DFT results

| crystal | space group | system | functional | remark | calculated band gap E_g [eV] | expt. |
|---|---|---|---|---|---|---|
| MnS | I-4m2 | - | HSE06 | - | 3.55 | - |
| Ga2ZnMgSr | I-4m2, #119 | 2 GPa | HSE06 | - | 0.00 | - |
| YLiSeTe | P3m1, #156 | keeping the LiScSeTe lattice | PBEsol | - | 1.04 | - |
| MgPbSrO2ICl | Cm, #8 | keeping the SrPbCdO2ICl lattice | PBEsol | - | 2.89 | - |
| GaIn4P3As2 | R3m, #160 | - | optB86b-vdW | - | 0.00 | - |
| Ga3AlSe4Te2 | Cm, #8 | - | GW (G0W0@HSE06) | - | 2.22 | - |
| Sr5BaSi2O10 | Fmm2, #42 | - | HSE03 | - | 4.96 | - |
| Sn2CdMgP2As2 | P1, #1 | - | mBJ | - | 1.24 | - |
| Sc3ZnAl2 | P4/mmm | +3% biaxial strain in the (110) plane | HSE06 | - | 0.00 | - |
| Ni3Rh2 | Immm, #71 | - | HSE03 | doubtful: the cell isn't fully relaxed | 0.00 | - |
| ScNa2BO4 | I-4, #82 | - | optPBE-vdW | - | 4.06 | - |
| wurtzite GaN | P63mc | - | HSE06 | - | 3.25 | band gap = 3.4 eV (2H) |
| Tl3Na2Br5 | C2/m, #12 | - | LAK | - | 3.05 | - |
| ZnPd3 | Pm-3m, #221 | - | HSE06 | - | 0.00 | - |
| Sn2Mg4BaSi | P4/mmm, #123 | keeping the BaMg4Ge2Si lattice | SCAN+rVV10 | - | 0.00 | - |
| Ti3ZrC4 | Pm-3m, #221 | - | HISS+SOC | - | 0.00 | - |